Calculated properties

Within DFT (PBEsol), Ta replacing Zr (8-fold site) in Zr5GaSn3 [P63/mcm] (substitution level 1/20) is found to have a density of states within about 0.4 eV of the Fermi energy of 0.594 states/eV per atom.

Ta replacing Nb (site 1 of 2) in Nb4B2SnAs [P-6m2] (substitution level 1/16) was studied in BEEF-vdW, where its density of states within about 0.4 eV of the Fermi energy equals 0.362 states/eV per atom.

Sc3Mn2IrSnGe2 [Amm2] was studied in vdW-DF-cx, where its total magnetic moment per atom equals 0.71 μ_B/atom.

Hf4Co2SnSb [P-1] was studied in DFT (PBEsol), where its density of states within about 0.4 eV of the Fermi energy equals 0.759 states/eV per atom and its mixing enthalpy with respect to P21/m Hf2CoSn and P21/m Hf2CoSb equals 2.252 meV per atom.

Within rMS-RPBEl, the CaMg5Ag2 (100) surface [Immm] (9.0-Å-thick slab) is found to have a density of states within about 0.2 eV of the Fermi energy of 0.617 states/eV per atom.

Within r2SCAN meta-GGA, Mo substituting for V (8-fold site) in V5CAs3 [P63/mcm] (1 in 20) is found to have a density of states within about 0.4 eV of the Fermi energy of 0.809 states/eV per atom.

Within r2SCAN+rVV10, the LiInSe2 (11-20) surface [R-3m] (11.7-Å-thick slab) is found to have a specific surface energy of 0.62 J/m2.

BaSr3Rh2H10 [Pmm2] was studied in PET-OMat-S (machine-learned potential), where its compression modulus equals 38 GPa.